Task: estimate the PBEsol result for neutral interstitial H in Au5In3 in Cmcm (supercell size: 32 atoms).
Answer: electronic density of states near the Fermi level (within about 0.4 eV) 0.322 states/eV per atom

Q: What does r2SCAN give for a Cl atom occupying an O lattice site in CuAl2O4 in Fd-3m (doped with 3.12% chlorine) (remark: doubtful: the run may have ended in a false, metastable or unconverged electronic or spin state)?
A: The electronic density of states near the Fermi level (within about 0.4 eV) is 0.256 states/eV per atom, the spin polarisation in the vicinity of the Fermi level is -90.91 % and the largest on-site spin moment is 0.674 Bohr magnetons.

Task: estimate the TPSS result for Mg2Cd2S3Te in Cmmm.
Answer: electronic density of states near the Fermi level (within about 0.4 eV) 0.092 states/eV per atom

Task: estimate the optPBE-vdW result for Ga substituting for Zn (next to 1 Ni, 7 Rh and 6 Zn) in Rh2NiZn3 in P-3m1 (1 in 18).
Answer: electronic density of states near the Fermi level (within about 0.4 eV) 0.452 states/eV per atom

Q: What does r²SCAN-L give for a neutral vanadium-on-W antisite in VWCr2 in P4/mmm (supercell size: 32 atoms)?
A: The electronic density of states near the Fermi level (within about 0.4 eV) is 0.683 states/eV per atom.

Task: estimate the HSE06 result for a neutral As-on-Pd antisite in ZrPdAs in P31m (supercell size: 27 atoms).
Answer: electronic density of states near the Fermi level (within about 0.4 eV) 0.376 states/eV per atom

Task: estimate the PBEsol result for a neutral Mg-site vacancy in MgHfCuZn in F-43m (supercell size: 32 atoms).
Answer: electronic density of states near the Fermi level (within about 0.4 eV) 0.387 states/eV per atom

Task: estimate the r²SCAN+SOC result for a Bi atom occupying a Ge lattice site in Pd2Ge in I4/mmm (1 of 8 replaced).
Answer: electronic density of states near the Fermi level (within about 0.4 eV) 0.370 states/eV per atom

Q: What does vdW-DF-C09 give for CrMn2C in Cmcm?
A: The electronic density of states near the Fermi level (within about 0.4 eV) is 0.981 states/eV per atom.

Task: estimate the HSEsol result for a neutral Zn-site vacancy (site 3 of 3) in CaZn11 in I4_1/amd (supercell size: 24 atoms).
Answer: electronic density of states near the Fermi level (within about 0.4 eV) 0.204 states/eV per atom

Q: What does HSE06 give for Zr substituting for Na in Na in Im-3m (1 in 32) (remark: doubtful: the k-mesh, or the interpolation on it, may be too coarse)?
A: The electronic density of states near the Fermi level (within about 0.4 eV) is 0.570 states/eV per atom.

Q: What does PBEsol give for a neutral H interstitial in Ta8W in I4/mmm (27-atom cell)?
A: The electronic density of states near the Fermi level (within about 0.4 eV) is 1.092 states/eV per atom.

Q: What does r2SCAN give for TiV2Sb in P4_2/mmc?
A: The electronic density of states near the Fermi level (within about 0.4 eV) is 1.143 states/eV per atom.

Q: What does r²SCAN+SOC give for a Mg atom occupying an Ag lattice site (site 5 of 5) in Ag4Cu in P4/mmm (doped with 6.25% magnesium) (remark: doubtful: differences from other cells or methods may come from unequal k-meshes, smearings or other settings)?
A: The electronic density of states near the Fermi level (within about 0.4 eV) is 0.265 states/eV per atom.

Q: What does HSE06 give for a neutral Ir vacancy (next to 4 Ir, 4 W and 4 Zn) in W2Ir3Zn in P4/mmm (24-atom cell)?
A: The electronic density of states near the Fermi level (within about 0.4 eV) is 0.378 states/eV per atom.

Task: estimate the LDA result for a Sb atom occupying a Hg lattice site in In4HgSeTe2 in P2/m (1 of 4 replaced).
Answer: electronic density of states near the Fermi level (within about 0.4 eV) 0.356 states/eV per atom

Task: estimate the HSE06 result for Ag substituting for Ir (6-fold site) in La3Ir7Pd2 in C2/m (1 in 21).
Answer: electronic density of states near the Fermi level (within about 0.4 eV) 0.509 states/eV per atom

Q: What does PBEsol give for a neutral Cl-site vacancy in AmCl3 in P6_3/m (supercell size: 24 atoms) (remark: doubtful)?
A: The electronic density of states near the Fermi level (within about 0.4 eV) is 1.762 states/eV per atom and the spin polarisation in the vicinity of the Fermi level is 100 %.

Task: estimate the r2SCAN result for a neutral N interstitial in BaSr2Ca3 in P4/mmm (24-atom cell).
Answer: electronic density of states near the Fermi level (within about 0.4 eV) 1.281 states/eV per atom

Task: estimate the r²SCAN+SOC result for an Al atom occupying a Ge lattice site in CaPtGe in P2_1/c (doped with 25% aluminum).
Answer: electronic density of states near the Fermi level (within about 0.4 eV) 0.307 states/eV per atom

Q: What does optB88-vdW give for Cl substituting for Se in Cu3AsSe4 in I-42m (1 in 16)?
A: The electronic density of states near the Fermi level (within about 0.4 eV) is 0.421 states/eV per atom.

Q: What does HSE06 give for a neutral Au self-interstitial in Pd6AuSn12 in R-3 (supercell size: 38 atoms) (remark: doubtful)?
A: The electronic density of states near the Fermi level (within about 0.4 eV) is 0.385 states/eV per atom.

Q: What does r2SCAN give for AuCuSn2 in P1?
A: The electronic density of states near the Fermi level (within about 0.4 eV) is 0.353 states/eV per atom.

Q: What does LDA give for MgYAgCu in F-43m?
A: The electronic density of states near the Fermi level (within about 0.4 eV) is 0.659 states/eV per atom.

Q: What does PBEsol give for an Al atom occupying a Fe lattice site in cubic perovskite SrFeO3 (1 of 8 replaced)?
A: The electronic density of states near the Fermi level (within about 0.4 eV) is 0.230 states/eV per atom, the net μ_spin per cell is 23.52 Bohr magnetons and the largest on-site spin moment is 2.721 Bohr magnetons.

Q: What does r²SCAN-L give for AuSb in Pnma?
A: The electronic density of states near the Fermi level (within about 0.4 eV) is 0.390 states/eV per atom.

Q: What does HSE06 give for a neutral Ge self-interstitial in La8GeSe4S3 in R-3m (supercell size: 32 atoms)?
A: The electronic density of states near the Fermi level (within about 0.4 eV) is 0.357 states/eV per atom.

Task: estimate the PBEsol result for a neutral Rh-on-Si antisite in ScRh2Si in I4/mmm (supercell size: 32 atoms).
Answer: electronic density of states near the Fermi level (within about 0.4 eV) 0.323 states/eV per atom

Task: estimate the HSE12 result for Pb substituting for Mo in Ta3Mo2 in I4/mmm (1 in 10).
Answer: electronic density of states near the Fermi level (within about 0.4 eV) 0.490 states/eV per atom

Task: estimate the r2SCAN result for an In atom occupying a Ti lattice site (next to 10 Pd and 4 Ti) in Ti3Pd5 in P4/mmm (1 of 12 replaced).
Answer: electronic density of states near the Fermi level (within about 0.4 eV) 0.735 states/eV per atom

Task: estimate the PBEsol result for AlFe9Si6 in C2/m (far pair).
Answer: electronic density of states near the Fermi level (within about 0.4 eV) 0.800 states/eV per atom, spin polarisation in the vicinity of the Fermi level -23.07 % and largest on-site spin moment 1.914 Bohr magnetons

Task: estimate the PBEsol result for CaPtAl3 in Fmm2.
Answer: electronic density of states near the Fermi level (within about 0.4 eV) 0.443 states/eV per atom, G_VRH 33.87 GPa, Young's modulus (Voigt–Reuss–Hill average) 89.57 GPa, polycrystalline Poisson's ratio ν (Hill average) 0.322, polycrystalline longitudinal elastic wave velocity v_l 4.885 km s⁻¹ and transverse sound velocity v_t of the polycrystalline aggregate 2.502 km s⁻¹